Simulation summary

* Y5ScGa2O2 [Amm2]: HSEsol+SOC (remark: doubtful: it includes the strain energy of another functional's geometry) excess enthalpy over a mechanical mixture of Cmcm Y3GaO and Cmcm Sc3GaO 9.568 meV/atom